DFT results

Ga9Ni13 (C2/m, monoclinic), r²SCAN geometry, b < c < a setting by HSE06 + Boltzmann transport with a constant mean free path (remark: the same calculation in r2SCAN missed its lab check) => apparent carrier density from the size of the mean Hall coefficient at 295 K 26.0 ×10²² cm⁻³, Hall mobility at 295 K per nm of mean free path 0.143 cm²/(V s)